We ran r²SCAN on a Ga atom (bonded to 5 O; 3.81 Å from the defect) at an O vacancy holding one H (charge -1; as H on metal; the missing O was bonded to 1 In, 1 Ga and 1 Zn; nearest metals Zn at 1.5 Å, Ga at 1.8 Å, In at 2.0 Å, Ga at 2.7 Å and Zn at 3.5 Å) in amorphous In-Ga-Zn-O (In:Ga:Zn = 2:1:1) (remark: such values missed their lab check; a learned potential made the glass; the structure isn't a minimum in HSE06; it may ionize in a larger cell; metals trap two of the electrons, and in HSE06 such forms are almost never as stable as charge +1) and found that its gallium-71 quadrupolar coupling C_Q is -8.6 MHz and its η<sub>Q</sub> is 0.55.
We ran LAK on r²SCAN geometries on a Ga atom (bonded to 4 O; to 5 O without the defect; 1.87 Å from the defect) at an O vacancy (charge +2; the missing O was bonded to 3 Ga; nearest metals Ga at 1.9 Å, Ga at 2.2 Å, Ga at 2.8 Å, Ga at 3.0 Å and Ga at 3.3 Å) in a-In-Ga-O (cation ratio In:Ga = 1:5) (remark: such values missed their lab check; a learned potential made the glass; includes a lasting rearrangement of the glass) and found that its gallium-71 quadrupolar coupling C_Q is -26.6 MHz.
We ran LAK on r²SCAN geometries on a Ga atom (bonded to 4 O; 2.50 Å from the defect) at interstitial H (charge +1; as a hydroxyl; nearest metals Ga at 2.4 Å, Ga at 2.4 Å, Ga at 2.5 Å, Ga at 2.5 Å and Ga at 2.6 Å) in amorphous form of Ga<sub>2</sub>O<sub>3</sub> (remark: such values missed their lab check; a learned potential made the glass) and found that its gallium-71 quadrupolar coupling C_Q is -15.2 MHz.
When a Ga atom (bonded to 4 O; to 5 O without the defect; 1.86 Å from the defect) at an O vacancy with one H 4.3 Å away (charge +1; as H on metal; the missing O was bonded to 1 In and 2 Ga; the metals nearest to the vacant site are Ga at 1.9 Å, In at 2.0 Å, Ga at 2.3 Å, In at 2.9 Å and Ga at 3.5 Å) in amorphous In-Ga oxide (In:Ga = 1:2) is calculated with r²SCAN (remark: such values missed their lab check; a learned potential made the glass), the gallium-71 quadrupolar coupling C_Q is 33.7 MHz and the η<sub>Q</sub> is 0.61.
We ran r²SCAN with semicore states on a Ga atom (bonded to 4 O at 1.82 to 1.88 Å) (the lower in coupling of 2 such) in a-Ga-Zn-O (cation ratio Ga:Zn = 5:1) (defect-free, quenched sample 5) (remark: such values missed their lab check; a learned potential made the glass) and found that its gallium-71 quadrupolar coupling C_Q is -9.8 MHz.
When a Ga atom (bonded to 4 O; 3.87 Å from the defect) at an O vacancy holding one H (charge +1; as H on metal; the missing O was bonded to 1 Ga and 2 Zn; nearest metals Zn at 1.7 Å, Zn at 1.9 Å, Ga at 2.4 Å, Zn at 2.8 Å and Zn at 2.8 Å) in a-Ga-Zn-O (cation ratio Ga:Zn = 1:5) is calculated with r²SCAN (remark: such values missed their lab check; a learned potential made the glass), the gallium-71 quadrupolar coupling C_Q is 7.0 MHz and the η<sub>Q</sub> is 0.48.
When a Ga atom (bonded to 5 O at 1.87 to 2.05 Å) in amorphous In-Ga-Zn oxide (In:Ga:Zn = 1:2:1) (defect-free, quenched sample 7) is calculated with LAK on r²SCAN geometries (remark: such values missed their lab check; a learned potential made the glass), the gallium-71 quadrupolar coupling C_Q is 9.1 MHz.
When a Ga atom (bonded to 4 O at 1.82 to 1.88 Å) (the higher in coupling of 2 such) in amorphous In-Ga-Zn oxide (In:Ga:Zn = 1:4:1) (defect-free, quenched sample 7) is calculated with LAK on r²SCAN geometries (remark: such values missed their lab check; a learned potential made the glass), the gallium-71 quadrupolar coupling C_Q is 17.5 MHz.
When a Ga atom (bonded to 4 O; to 5 O without the defect; 2.11 Å from the defect) at an O vacancy holding two H (charge +2; as one H on metal and a hydroxyl; the missing O was bonded to 1 In and 2 Ga; nearest metals Ga at 2.0 Å, Ga at 2.1 Å, In at 2.4 Å, In at 3.0 Å and Ga at 3.7 Å) in a-In-Ga-O (cation ratio In:Ga = 2:1) is calculated with r²SCAN (remark: such values missed their lab check; a learned potential made the glass), the gallium-71 quadrupolar coupling C_Q is 19.2 MHz and the η<sub>Q</sub> is 0.35.
When a Ga atom (bonded to 4 O; 3.36 Å from the defect) at interstitial H (charge -1; as H on metal; nearest metals Ga at 1.5 Å, In at 2.3 Å, Ga at 3.4 Å, Ga at 3.7 Å and Zn at 3.8 Å) in amorphous In-Ga-Zn-O (In:Ga:Zn = 3:2:1) is calculated with LAK on r²SCAN geometries (remark: such values missed their lab check; a learned potential made the glass; usually not the lowest form at this charge; includes a lasting rearrangement of the glass; the sign means little, as η is near 1), the gallium-71 quadrupolar coupling C_Q is 22.5 MHz.
When a Ga atom (bonded to 4 O at 1.79 to 1.92 Å) in amorphous In-Ga-Zn-O (In:Ga:Zn = 5:1:6) (defect-free, quenched sample 6) is calculated with r²SCAN with semicore states (remark: such values missed their lab check; a learned potential made the glass), the gallium-71 quadrupolar coupling C_Q is 20.5 MHz.
We ran r²SCAN on a Ga atom (bonded to 4 O; 2.63 Å from the defect) at an O vacancy holding two H (charge +2; as one H on metal and a hydroxyl; the missing O was bonded to 4 Zn; nearest metals Zn at 1.8 Å, Zn at 1.9 Å, Zn at 2.1 Å, Zn at 2.4 Å and Zn at 3.4 Å) in a-Ga-Zn-O (cation ratio Ga:Zn = 1:2) (remark: such values missed their lab check; a learned potential made the glass) and found that its gallium-71 quadrupolar coupling C_Q is 13.1 MHz and its η<sub>Q</sub> is 0.58.
We ran LAK on r²SCAN geometries on a Ga atom (with a share of the trapped electrons; neighbours O at 1.92, 1.93 and 1.94 Å; nearest metal Zn at 2.45 Å; 1.74 Å from the defect) at an O vacancy (charge 0; the missing O was bonded to 1 In, 1 Ga and 1 Zn; nearest metals Ga at 1.7 Å, Zn at 1.8 Å, Zn at 2.6 Å, In at 2.9 Å and Ga at 3.7 Å) in amorphous In-Ga-Zn-O (In:Ga:Zn = 2:1:2) (remark: such values missed their lab check; a learned potential made the glass) and found that its gallium-71 quadrupolar coupling C_Q is -24.9 MHz and its η<sub>Q</sub> is 0.33.
We ran LAK on r²SCAN geometries on a Ga atom (with a share of the trapped electrons; neighbours O at 1.89, 1.91 and 1.92 Å; nearest metal Zn at 2.45 Å; 3.36 Å from the defect) at interstitial H (charge -1; as a hydroxyl; nearest metals Zn at 2.5 Å, Zn at 2.6 Å, Ga at 2.7 Å, In at 2.9 Å and Zn at 3.0 Å) in amorphous In-Ga-Zn-O (In:Ga:Zn = 1:1:2) (remark: such values missed their lab check; a learned potential made the glass; metals trap two of the electrons, and in HSE06 such forms are almost never as stable as charge +1; includes a lasting rearrangement of the glass) and found that its gallium-71 quadrupolar coupling C_Q is -21.8 MHz and its η<sub>Q</sub> is 0.33.
When a Ga atom (bonded to 4 O at 1.82 to 1.89 Å) in amorphous In-Ga-Zn-O (In:Ga:Zn = 2:1:3) (defect-free, quenched sample 4) is calculated with r²SCAN with semicore states (remark: such values missed their lab check; a learned potential made the glass), the gallium-71 quadrupolar coupling C_Q is 19.7 MHz.
When a Ga atom (bonded to 4 O; 3.20 Å from the defect) at an O vacancy (charge +2; the missing O was bonded to 2 In, 1 Ga and 1 Zn; nearest metals Zn at 2.2 Å, Ga at 2.3 Å, In at 2.5 Å, In at 2.5 Å and Ga at 3.2 Å) in amorphous In-Ga-Zn-O (In:Ga:Zn = 4:1:1) is calculated with LAK on r²SCAN geometries (remark: such values missed their lab check; a learned potential made the glass; includes a lasting rearrangement of the glass), the gallium-71 quadrupolar coupling C_Q is 13.5 MHz.